Calculated properties

Calculations on RbScSe2 (space group R3m) with OFR2 yield a calculated band gap of 1.68 eV. Calculations on SrPbH2O2ClBr (space group P3m1) (2 + 2 superlattice) with HSE yield a calculated band gap of 3.91 eV. Calculations on Mg2Cd2Hg2S4TeSe (space group Cm) (2 + 2 superlattice) with B1WC yield a calculated band gap of 1.61 eV. With HSE, we obtain for OsN2 (space group Pnnm) a calculated band gap of 0.00 eV.